DFT results

Compound & Case & Theory & Remark & Result \\
\hline
amorphous InGaZnO$_4$ generated with a cooling rate of 270 K/ps & O atom (bonded to 3 In and 1 Ga at 2.14 to 2.22 Å), no defects, quench #5 & r2SCAN with semicore states & such values missed their lab check; a learned potential made the glass; the sign means little, as η is near 1 & quadrupole coupling C_Q of ¹⁷O -1.32 MHz \\
CH2 adsorbed on bare Rh(111) & coverage 1.01 per nm², reacted: split into CH (on Rh) and H (on Rh), 1 C-H bond opened & vdW-DF2 & the same calculation in r2SCAN+rVV10 missed its lab check; other products may be lower & reactive adsorption energy from the gas (negative if exothermic) -3.96 eV \\